DFT (PBEsol) run on L21 FeCo2Si, (001) in-plane biaxial strain of +1.5% finished: calculated band gap = 0.00 eV
DFT (PBEsol) run on Sn2Pb2SeS2Te (space group #47) (remark: doubtful: the cell and its end members may not have kept one structure) finished: mixing enthalpy with respect to Pmmm Pb2Sn2Se3Te and Pmmm Pb2Sn2S3Te = 11.35 meV per atom
DFT (PBEsol) run on Bi2CaSrBa2Br2 (space group #160) finished: atomic volume = 39.4 Å3/atom
PET-MAD-S 1.6 (machine-learned potential) run on NaCsGe2F6 (space group #6) finished: bulk modulus = 8 GPa